Simulation summary

Si0.5Ge0.5(100)-p(2×2) (clean, asymmetric-dimer model), C atom (bonded to 2 H, C and S) of intact adsorbed EtSH, coverage = 0.82/nm2 by PBEsol ΔSCF on r²SCAN+rVV10 geometries (remark: its lab check passed, but had no case like this; one random arrangement of the alloy; less sure, as electrons probably drifted into a level that the hole pulls down) -> C 1s core-level binding energy (CLBE, from the surface's pre-adsorption vacuum level, aligned to one measured peak) 290.54 eV
hydroxylated (101) surface of α-cristobalite SiO2, 4.9 OH nm⁻², all single silanols, reaction Fe(CO)5 → Fe(CO)4* + CO (neutral ligand's displacement), slab model with a 1.63 nm² lateral cell by transition-state theory on r²SCAN+rVV10 (remark: not checked against measurements) -> log10 of the rate in s⁻¹ per unoccupied site for gas-phase reactant at 1 Torr crossing the barrier at 100 °C -13.9, log10 of the rate in s⁻¹ per unoccupied site for gas-phase reactant at 1 Torr crossing the barrier at 200 °C -10.6, log10 of the rate in s⁻¹ per unoccupied site for gas-phase reactant at 1 Torr crossing the barrier at 300 °C -8.4, log10 of the rate in s⁻¹ per unoccupied site for gas-phase reactant at 1 Torr crossing the barrier at 400 °C -6.9, log10 k (s⁻¹) for barrier crossing from the adsorbed state, 100 °C -8.4, log10 k (s⁻¹) for barrier crossing from the adsorbed state, 200 °C -3.8
In segregated at the Σ5 (310)[001] symmetric tilt grain boundary in fcc Rh, solute swapped for a Rh atom 2.9 Å from the plane of the boundary, one per 0.91 nm² of boundary area by r2SCAN (remark: this method missed its lab check) -> E_seg vs. substitutional solute in bulk Rh (E_seg < 0: segregation favored) -0.05 eV
Ta on Si sites of the (113) twin boundary in the C54 polymorph of TiSi2, 1.4 nm⁻² solute, setting a < b < c by RPBE (remark: not checked against measurements) -> energy of segregation from the same kind of site in bulk TiSi2 to the most stable site (negative if bound) -1.85 eV
monoclinic hafnium oxide, pair made of hafnium-site indium and hafnium-site lanthanum, charge -1, spin 1/2, about C1 symmetry, nucleus: La with 7 O at 2.24 to 2.48 Å, part of the defect, 4.42 Å from the atom with the most spin by PBEsol on HSE06 geometries (remark: this charge is never the stable one; the isotropic part lacks core polarization) -> A_iso(¹³⁹La) 121 MHz, anisotropic ¹³⁹La hyperfine coupling constant b (A∥ = a + 2b) 42.8 MHz
cubic scandium nitride (space group Fm-3m), (111)[11-2] shear loading, all other σ_ij = 0 by RPBE (remark: past the first instability in r2SCAN) -> shear force per unit deformed area at 31.5% shear strain 33.5 GPa, shear force per unit deformed area at 35% shear strain 34.6 GPa, shear force per unit deformed area at 38.5% shear strain 35.1 GPa, shear force per unit deformed area at 42% shear strain 35.4 GPa, shear force per unit deformed area at 45.5% shear strain 35.0 GPa, shear force per unit deformed area at 49% shear strain 34.3 GPa
amorphous In-Ga-Zn-O (In:Ga:Zn = 2:1:3), Zn atom (bonded to 4 O; 3.92 Å from the defect) at interstitial H (charge +1; as a hydroxyl; nearest metals In at 2.5 Å, In at 2.6 Å, Ga at 2.6 Å, Zn at 2.7 Å and In at 2.7 Å) by r2SCAN (remark: not checked against measurements; a learned potential made the glass; without the cell's charged background, about 0.2 eV higher per unit of positive charge; with the core hole its sign may differ) -> initial-state Zn 1s core-level shift (CLS) from the mean Zn binding energy in the defect-free film -0.08 eV, initial-state ΔBE(Zn 1s) vs. the same atom without the defect 0.12 eV
amorphous In-Ga mixed oxide with a molar In-to-Ga ratio of 2:1, In atom (bonded to 6 O; 3.02 Å from the defect) at interstitial H (charge -1; as H on metal; nearest metals In at 1.8 Å, In at 1.9 Å, In at 2.9 Å, In at 3.0 Å and Ga at 3.7 Å) by r2SCAN (remark: such values missed their lab check, which had only other elements; a learned potential made the glass; usually not the lowest form at this charge) -> ¹¹⁵In NMR quadrupolar coupling parameter C_Q 175 MHz, EFG tensor asymmetry 0.67
bare Cu(111), Ga atom (bonded to 3 F, and to Cu of the surface) of intact adsorbed GaF3, coverage 1.14 per nm² by PBEsol ΔSCF on r²SCAN+rVV10 geometries (remark: its lab check passed, but had no case like this; its calibration, in a metal, may not carry over) -> E_B(Ga 2p3/2) (E_F = 0, calibrated to one experimental line) 1116.16 eV
Ru(0001) with a (2×2) O adlayer at quarter-monolayer coverage in hcp hollows, band of the antisymmetric deformation of CH3 bonded to In (mixed with the antisymmetric deformation of CH3 bonded to Ru; 4 modes per cell) at the reacting site after the step InMe3 → InMe2* + Me*, computational cell 1.0 nm² in area by PBEsol (remark: such values missed their lab check in r2SCAN+rVV10; another conformer than in r2SCAN+rVV10; the product may have lower forms) -> intensity-weighted mean harmonic frequency 1371 cm-1
HfSiO4 (space group I41/amd), Y on Hf's site next to a vacancy of O, in its lowest form at each charge by HSE06 (remark: not checked against measurements) -> Ω_rel for q = -1 with E_F at the valence-band maximum 4.7 Å3, trace of the relaxation volume tensor for q = -1, E_F at the CBM 0.7 Å3, sensitivity of the defect formation energy to biaxial tensile strain in the (001) plane, charge state -1, electron chemical potential at the VBM -92 meV/%, minimum ∂E_form/∂ε over orientations, uniaxial tension along [100] with lateral relaxation, charge state -1, Fermi level at E_v -60 meV/%, upper limit over orientations of the formation energy vs. tensile strain slope, uniaxial stress along [100], charge -1, Fermi energy at the valence band edge -28 meV/%
amorphous In-Ga-Zn-O (In:Ga:Zn = 1:4:1), Ga atom (bonded to 6 O at 1.90 to 2.21 Å), defect-free quenched configuration #8 by r²SCAN with semicore states (remark: such values missed their lab check; a learned potential made the glass) -> ⁷¹Ga quadrupole coupling C_Q (eQV_zz/h) 27.6 MHz
(110) surface of tungsten, initially bare, with 1.2 hydrogen atoms added per square nanometer, recoil ejection of W from the surface, θ = 0° kick along the outward normal to W, 11.1 eV, anchored by 10 W-W and 1 W-H bonds, 1.10 Å below the highest atom, 0.85 nm² cell, 0 K, single trajectory by r²SCAN molecular dynamics -> tungsten height increase Δh at 16.19 fs 0.54 Å, tungsten height increase Δh at 31.59 fs 1.02 Å, tungsten height increase Δh at 49.19 fs 1.51 Å, tungsten height increase Δh at 71.19 fs 2.04 Å, tungsten height increase Δh at 95.39 fs 2.53 Å, tungsten height increase Δh at 125.19 fs 3.01 Å
reaction Al(EtCp)(CH3)* → Al(CH3)* + (EtCp)* on Al/Ru-terminated RuAl(110) by rev-vdW-DF2 (remark: this method puts whole depositions too far uphill; an adsorbate's ring lies on the surface, and has nearly left its metal) -> energy change of the surface reaction, each species adsorbed on its own -0.40 eV
clean Ge(100)-p(2×2) surface with asymmetric dimers, surface Ge atom (bonded to 3 Ge, and to Mg of the adsorbate; 0.2 Å below the adsorbate-free surface's top heavy atom; one of 2 alike) beside the adsorbed product of the step MgCp2 → Mg(C5H5)* + C5H5*, coverage = 0.78/nm2 by r²SCAN ΔSCF on r²SCAN+rVV10 geometries (remark: its lab check passed, but had no case like this; a 3p hole stands in for the 3d one; the product may have lower forms) -> Ge 3d5/2 core-level binding energy (CLBE, from the surface's pre-adsorption vacuum level, aligned to one measured peak) 33.22 eV, Ge 3d5/2 binding energy shift relative to the substrate peak -0.58 eV, initial-state component of the Ge 3d5/2 binding energy shift with respect to the substrate line -0.60 eV, Ge 3d5/2 core-level shift from the substrate line (final-state part only) 0.02 eV
additional tungsten atom in an a-C:H matrix with 36 atomic percent hydrogen, net charge 0, mean of the cells by DD-PBE0 on r²SCAN geometries (remark: not checked against measurements; the glass is a bond-switching model; an electronic state is unsure; a lower path may be missing; the glass settles at the lowest site, which raises the barrier) -> barrier for 10 Å migration out of its deepest site 4.82 eV
RuCp2 adsorbed on bare tetragonal SrTiO3(001), TiO2-ended, coverage 0.83 per nm², intact by rev-vdW-DF2//r²SCAN+rVV10 (remark: not checked against measurements; the real surface's reconstruction is left out) -> adsorption energy E_ads (negative = exothermic) -0.72 eV
In_P near the Al2O3/In-terminated InP(001) interface, 4.7 Å into the InP from interface 2, the lower cation-terminated (001) face of InP against Al2O3, at a site bonded to 4 In by HSE06 (remark: one site in one model; this method missed its lab check) -> isotropic In-115 hyperfine coupling constant of the atom with the largest spin density, charge state +3 -339.6 MHz
corundum (alumina), pair made of oxygen-site carbon and a vacant oxygen site, total magnetic moment 0 μB for q = +2 and 1 μB for q = +1, metastable configuration at q = +2 by HISS (remark: a lower electronic state was found; such values missed their lab check) -> lattice relaxation energy in charge state +2, starting from the relaxed structure of charge state +1 1.46 eV, lattice relaxation energy in charge state +1, starting from the relaxed structure of charge state +2 3.64 eV
wurtzite GaN (space group P63mc), Fe on Ga's site next to interstitial N, charge 0, spin 2, about Cs symmetry, nucleus: Ga with 4 N at 1.92 to 1.93 Å, 3.34 Å from the atom with the most spin, mean of 2 alike by r²SCAN on HSE06 geometries (remark: the isotropic part lacks core polarization; in a test radical the isotropic part was over 25% off the all-electron value) -> isotropic hyperfine parameter a(⁶⁹Ga) 14.7 MHz, anisotropic part (A∥ − a_iso)/2 of the ⁶⁹Ga hyperfine interaction 1.55 MHz
gas-phase dissociative ionization e⁻ + AsCl2(OiPr) → AsCl2 + OiPr⁺ (rearranged) + 2 e⁻ by ωB97M-V//ωB97X-D3(BJ) (remark: not checked against measurements) -> thermochemical onset at 0 K 8.80 eV
zircon-type ZrSiO4, zirconium-site rhenium by r²SCAN with HSE06 band edges -> highest stable charge state 3 e
amorphous Ga-Zn mixed oxide with a molar Ga-to-Zn ratio of 2:1, O atom (bonded to 2 Ga and 1 Zn; 2.73 Å from the defect) at an O vacancy holding one H (charge +1; as H on metal; the missing O was bonded to 2 Ga and 1 Zn; nearest metals Ga at 1.8 Å, Zn at 2.1 Å, Ga at 2.7 Å, Ga at 3.6 Å and Ga at 3.6 Å) by r2SCAN (remark: not checked against measurements; a learned potential made the glass; without the cell's charged background, about 0.2 eV higher per unit of positive charge; with the core hole its sign may differ) -> initial-state O 1s core-level shift (CLS) from the mean O binding energy in the defect-free film -0.17 eV, initial-state ΔBE(O 1s) vs. the same atom without the defect 0.07 eV
amorphous In-Ga-Zn-O (In:Ga:Zn = 3:1:1), Ga atom (bonded to 5 O at 1.85 to 2.00 Å), defect-free quenched configuration #7 by LAK on r²SCAN geometries (remark: such values missed their lab check; a learned potential made the glass) -> ⁷¹Ga quadrupole coupling C_Q (eQV_zz/h) -24.8 MHz